Calculated properties

L10 PdPt; GGA-PBE; mass density: 16.26 g/cm^3; mean nearest-neighbor separation: 2.791 Å; average distance between Pd and its 12 nearest neighbours: 2.792 Å; average distance between Pt and its 12 nearest neighbours: 2.792 Å